Computed values

| Compound | Space group | Case | lab value | Method | Result |
|---|---|---|---|---|---|
| hexagonal ThInKCl6 | No. 190 | - | - | r2SCAN+rVV10 | V/N 26.1 Å3/atom |
| monoclinic Cs2Ga2TaO9As | No. 11 | temperature: 300 | - | Boltzmann equation in the hybrid HSE06 | Tr(κ_ph)/3 at 300 K at the HSE06 level 1.18 W/mK; smallest eigenvalue of κ_lat (HSE06, phonon BTE, T = 300 K) 1.01 W/mK; κ_L anisotropy (max/min) at 300 K from the HSE06 phonon BTE 1.46; average fractional linewidth Γ/ω at T = 300 K from the HSE06 phonon BTE 4.07 %; relative coherence contribution to the lattice thermal conductivity at 300 K (BTE, HSE06) 31.92 % |
| trigonal AlGaCu2O4 | No. 164 | - | - | r2SCAN+U | ΔH_f -1.98 eV atom⁻¹ |
| trigonal CdCl2O8 | No. 147 | - | - | optB86b-vdW | V/N 14.3 Å3/atom |
| rhombohedral Ge8Te7Se | No. 160 | - | - | r2SCAN+D4 | crystal density 5.87 g/cm3; signed distance to the hull of all other phases (positive above) 29 meV atom⁻¹ |
| tetragonal NbTi7N8SBr7 | No. 99 | - | - | DFT (r2SCAN) | shear elastic modulus 19 GPa; Young's modulus 48 GPa |
| hübnerite (manganese tungstate) | - | - | formation enthalpy = -1305 kJ/mol (monoclinic, 298 K) | hybrid DFT (HSE06) | ΔH_f -2.16 eV atom⁻¹ |
| HgSb2S4 | C2/m | - | - | DD-r2SCANH with spin-orbit coupling | calculated band gap 1.87 eV |
| tetragonal NiCo2Fe | No. 123 | - | - | DFT (r2SCAN) | maximum on-site magnetic moment 2.98 Bohr magnetons; μ_0M_s 1.88 T; abs(P(E_F)) 64 %; lowest energy among non-FM spin configurations, referenced to FM 163 meV per magnetic atom |
| hexagonal VScC2 | No. 187 | - | - | DFT (r2SCAN) | phonon-limited resistivity at 300 K along the most conductive direction (r2SCAN, with any spin-orbit correction) 11.54 uOhm cm |
| (210)-oriented cubic Hf2GeN4 surface | No. 227 | - | - | DFT (r2SCAN) | surface energy 1.67 J m-2 |
| tetragonal Ni3H2Se | No. 139 | - | - | DFT (r2SCAN) | logarithmic average phonon frequency ω_log in r2SCAN 22.8 meV; r2SCAN London penetration depth λ_L in the clean limit 67 nm; clean-limit coherence length (r2SCAN) 584 nm; r2SCAN product λ⟨ω²⟩ of EPC constant and mean square phonon frequency 828 meV² |